Calculated properties

HSE predicts that SrCdB2O5 [C2/c, No. 15] has a calculated minimum direct band gap of 5.11 eV.
HSE gives ordered Ba0.8Ca0.2O [R-3m, No. 166] a calculated minimum direct band gap of 4.02 eV.